## ZnInGaO4 (R3m), Y on Ga's site, ordered model, neutral, 1e20 defects/cm³, averaged over directions
r²SCAN + T-matrix and Boltzmann transport results
remark: this method missed its lab check; the real, disordered material conducts heat much less well
phonon thermal conductivity kph at room temperature for a Casimir length of 20 nm: 5.24 W/m·K
phonon thermal conductivity kph at room temperature for a Casimir length of 100 nm: 9.11 W/m·K
phonon thermal conductivity kph at room temperature for a Casimir length of 1000 nm: 15.5 W/m·K

## Al(CH3)F2* → Al(CH3)F* + F* on Mo(321)
r²SCAN+rVV10//rev-vdW-DF2 results
remark: the same calculation in rev-vdW-DF2 missed its lab check
energy barrier for the surface reaction from the adsorbed initial state: 0.34 eV
apparent activation barrier, referenced to the gas-phase reactant: -2.50 eV

## a-InGaZnO (In:Ga:Zn = 3:1:2), O atom (neighbours Zn at 1.97 Å (which has 4 O), Zn at 2.02 Å (4 O), In at 2.08 Å (5 O), Zn at 2.10 Å (5 O); 2.47 Å from the defect) at an O vacancy (charge +2; the missing O was bonded to 2 In and 2 Zn; nearest metals Zn at 2.1 Å, In at 2.4 Å, In at 2.5 Å, Zn at 2.5 Å and In at 3.2 Å)
LAK ΔSCF on r²SCAN geometries results
remark: not checked against measurements; a learned potential made the glass; without the cell's charged background, about 0.2 eV higher per unit of positive charge
ΔBE(O 1s) relative to the O mean in the defect-free film: 0.43 eV

## bare Cu(111), HfCl4 adsorbed on a full inhibitor layer of benzenethiol (bound by PhSH → C6H5S* + ½ H2; 5.4 per nm²), less one molecule per cell,, 1.48 nm² cell
transition-state theory on optB88-vdW//r²SCAN+rVV10 results
remark: not checked against measurements; with estimated vibrations
log10 of the molecular desorption rate constant in s⁻¹ at 150 °C: 12.4

## fragmentation of adsorbed CH2CCHCCH into CH2CCH and CHC adspecies on Al-terminated RuAl(100)
optB88-vdW//rev-vdW-DF2 results
remark: not checked against measurements
surface reaction energy ΔE, each adsorbate in its own cell: 0.42 eV

## (10-14) surface of CoCl2, reaction Co(CH3CN)* + CH3CN(g) → Co(CH3CN)2* at a top Co atom (originally bonded to 5 Cl), 1.49 nm² cell
r²SCAN+rVV10 results
remark: not checked against measurements
reaction energy of the ligand's uptake: -0.66 eV

## YIrGe2 (Immm), r2SCAN structure, axes a < b < c
LAK + Boltzmann transport with a constant mean free path results
remark: not checked against measurements
transverse orbital magnetoresistance ratio averaged over three axes for field times mean free path of 100 T nm: 2.3 %
transverse orbital magnetoresistance ratio averaged over three axes for field times mean free path of 1000 T nm: 49 %
longitudinal orbital magnetoresistance Δρ/ρ at Bℓ = 100 T nm, averaged over three axes: 0.94 %
longitudinal orbital magnetoresistance Δρ/ρ at Bℓ = 1000 T nm, averaged over three axes: 19 %

## loss of NSi2H6 from SnCl3(NSi2H6) to give SnCl3 in the gas phase
r²SCAN-D4//ωB97X-D3(BJ) results
remark: not checked against measurements
energy required to break the bond at T = 0 K: 2.99 eV

## scission of surface-bound Ti(NH2)(HI)I into surface-bound Ti(NH2)I and HI on the N/Ti termination of TiN(100)
RPBE//rev-vdW-DF2 results
remark: the top lies below the separated reactants or products
energy barrier for the surface reaction from the adsorbed initial state: 0.13 eV

## dimerized Si(100) (2×1) with a monolayer of H, one on each dimer atom, surface Si atom (bonded to 3 Si, and to B of the adsorbate; level with the adsorbate-free surface's top heavy atom) beside the adsorbed product of the step Si-H* + BCl3 → Si-BCl2* + HCl, coverage 0.85 per nm²
r²SCAN+rVV10 results
remark: the product may have lower forms
Si-Si bond length (min): 2.35 angstrom
d_max(Si–Si): 2.41 angstrom
Si(surface)-B(adsorbate) bond distance: 2.00 angstrom

## polar orthorhombic (Pca21) HfO2 with Lu on 6.25% of the cation sites and Ta on 6.25% of the cation sites, stress-free, one quasi-random Hf28Lu2Ta2O64 cell, uniform polarization reversal with oxygen crossing the cation planes, through Pbcm
DFT-PBEsol results
remark: not checked against measurements
transition-state energy for polarization switching, relative to the initial polar state: 165.1 meV per formula unit
E_reversed − E_initial (dopants fixed in place): 0.1 meV per formula unit
c-axis spontaneous polarization, half the polarization change on switching: 67.7 μC cm⁻²

## dissociation of Nb(cyclo[CCHCHCHCH])(CO)4* into Nb(CO)4* and cyclo[CCHCHCHCH]* on the Si-terminated NbSi2(10-12) surface
harmonic transition-state theory on r²SCAN+rVV10//rev-vdW-DF2 results
remark: the same calculation in rev-vdW-DF2 missed its lab check on barriers; the surface itself rearranges
log10 of the rate constant of the forward reaction in s⁻¹ at 200 °C: 3.2
log10 of the rate constant of the forward reaction in s⁻¹ at 300 °C: 5.4
log10 of the rate constant of the forward reaction in s⁻¹ at 400 °C: 6.9
log10 of the site-normalized backward rate constant in s⁻¹ at unit coverages, 300 °C: -4.1

## unsupported 6-cation-layer (001) slab cleaved from ferroelectric o-HfO2 (Pca21), polar axis c, 1×2 cell, with 1 × (F⁻ added on the positive face and O replaced by F on the negative face) per 52 Å² cell
r²SCAN+rVV10 results
remark: not checked against measurements
average M–F_2c bond length on the positive polar face: 2.11 angstrom
average q_Bader of F bound to 2 cations (P+ face): -0.74 e
average M–O_2c bond length on the positive polar face: 1.96 angstrom
average q_Bader of O bound to 2 cations (P+ face): -1.23 e
average M–O_3c bond length on the positive polar face: 2.09 angstrom
average q_Bader of O bound to 3 cations (P+ face): -1.33 e

## gas-phase dissociative electron attachment e⁻ + FeCpH(CO) → FeCpH⁻ + CO
r²SCAN-D4//ωB97X-D3(BJ) results
remark: not checked against measurements
thermochemical threshold at 0 K: 0.75 eV

## one He atom on free-standing monolayer 1H-WS2 with two S vacancies, one in each face and as close as they can be
transition-state theory on HSE06-D3(BJ) on r²SCAN+rVV10 geometries results
remark: not checked against measurements; bonds of the sheet break open; rough, by a factor of ten or more; no tunnelling
per-pore rate of crossing the membrane barrier as log₁₀(r/s⁻¹), from the free gas at 25 °C and 1 bar: -74.5
per-pore rate of crossing the membrane barrier as log₁₀(r/s⁻¹), from the free gas at 400 °C and 1 bar: -29.3

## a-Hf2Si2O5N2, reaction Si-O + HF → Si-F + H-O of one molecule with one Si-O bond, at one 1.6 Å bond picked for a low transition state, with the attacked Si bonded to 3 O and 1 N, and the leaving O to 1 Si and 1 Hf at an angle of 137° to the bond, at the transition state
r²SCAN+rVV10 results
remark: a learned potential made the glass; other bonds change too; the highest of 2 saddles; the attacked bond doesn't fully break
net atomic charge on the attacked Si (Bader): 3.18 e
Bader effective charge of the departing O atom: -1.47 e
net Bader charge on the reacting molecule's F: -0.80 e
Bader charge q(H) of the transferred atom: 0.68 e

## He + Sc system (two neutral atoms in free space), lowest electronic state found, spin-unrestricted
scalar-relativistic r²SCAN results
mean-square total spin ⟨S²⟩ at a distance of 2 Å: 1.29
mean-square total spin ⟨S²⟩ at a distance of 2.2 Å: 1.29
mean-square total spin ⟨S²⟩ at a distance of 2.4 Å: 1.27
mean-square total spin ⟨S²⟩ at a distance of 2.6 Å: 1.26
mean-square total spin ⟨S²⟩ at a distance of 2.8 Å: 1.24
mean-square total spin ⟨S²⟩ at a distance of 3 Å: 1.23

## amorphous indium zinc oxide with an atomic In:Zn ratio of 1:1, O atom (bonded to 1 In and 3 Zn; to 1 In and 2 Zn without the defect; 3.71 Å from the defect) at interstitial H (charge -1; as H on metal; nearest metals Zn at 1.6 Å, In at 1.9 Å, Zn at 2.4 Å, Zn at 2.7 Å and In at 2.8 Å)
HSE06 on r²SCAN geometries results
remark: such values missed their lab check; a learned potential made the glass; usually not the lowest form at this charge
¹⁷O C_Q: 3.39 MHz

## bare Ru(0001), reaction [C6H17N2Si]* + TiCl4 → Cl* + [C6H17N2Si]TiCl3* at a full inhibitor layer of bis(dimethylamino)dimethylsilane (bound by SiMe2(NMe2)2 → SiC6H17N2* + ½ H2; 1.9 per nm²), 1.57 nm² cell
rev-vdW-DF2//r²SCAN+rVV10 results
remark: not checked against measurements; from a constrained structure, not a true saddle
apparent barrier (transition state vs. separated reactants): -0.32 eV

## the gas-phase dissociative electron attachment e⁻ + CFBr2 → CFBr⁻ + Br
B2GP-PLYP-D3(BJ)//ωB97X-D3(BJ) results
remark: not checked against measurements
thermochemical threshold at 0 K: 0.61 eV

## monoclinic (P21/c) ZrO2 with Gd on 6.25% of the cation sites and compensating vacancies on 1.56% of the O sites, clamped to the polar phase's (001) plane at 0% biaxial strain, in its own lowest orientation, one quasi-random Zr30Gd2O63 cell
r²SCAN+rVV10 results
density (ρ): 5.964 g/cc
effective phonon frequency of the polar modes: 346 cm-1

## gas-phase dissociation InMe3(NCMe)⁻ → InMe2(NCMe)⁻ (as loosely held pieces) + CH3, NCMe: acetonitrile
ωB97M-V//ωB97X-D3(BJ) results
remark: not checked against measurements
energy change on dissociation at 0 K: 1.66 eV

## metathesis reaction RhF6 + Al(CH3)3 → Rh(CH3)F5 + Al(CH3)2F in the gas phase
ωB97X-D3(BJ) results
transition-state entropy at 298 K and 1 bar (relative to the separated reactants, quartet path, step 2 of 2): -140.0 J/(mol K)
zero-point contribution to the transition-state enthalpy (relative to the separated reactants, quartet path, step 2 of 2): -0.9 kJ/mol

## reaction Mo((CH3)3CN)2(N(CH3)2)N* + H* → Mo((CH3)3CN)2N* + HN(CH3)2* on Mo/N-terminated β-Mo2N(001)
rev-vdW-DF2 results
remark: this method missed its lab check; the program warned about an electronic state
E_act vs. separately adsorbed reactants: 1.52 eV